DFT results

DFT (LDA) run on SiGe7 (R3) finished: near-Fermi-level density of states (DOS, window half-width ≈ 0.4 eV) = 0.177 states/eV per atom, alloy formation energy referenced to the Ia-3 phases of silicon and germanium = 7.231 meV/atom
rev-vdW-DF2 run on trigonal Hf2ZrSe3Te3 (No. 156), chlorine on the tellurium site (ClTe) (site 1 of 3), with 8.33% chlorine (remark: doubtful) finished: near-Fermi-level density of states (DOS, window half-width ≈ 0.4 eV) = 0.226 states/eV per atom
r2SCAN+rVV10 run on rhombohedral ordered Hf0.6Zr0.4N (No. 166), neutral oxygen interstitial defect (O(i)), 40-atom supercell finished: near-Fermi-level density of states (DOS, window half-width ≈ 0.4 eV) = 0.275 states/eV per atom
DFT-PBE run on CrB-type niobium monoboride, nitrogen on the boron site (NB), 1 of 14 replaced finished: near-Fermi-level density of states (DOS, window half-width ≈ 0.4 eV) = 0.289 states/eV per atom